A foreign Co atom on the (100) crystal face of cubic copper (Fm-3m) (Co embedded in the topmost layer at the base of the step, replacing one Cu, Co–Co spacing 7.6 Å along the step, steps running along [011] between 11.4 Å terraces on non-reconstructed vicinal (9 -1 1)) was studied in PBEsol (remark: converged only to about 0.04 eV), where its ΔΦ relative to the clean surface equals 0.10 eV.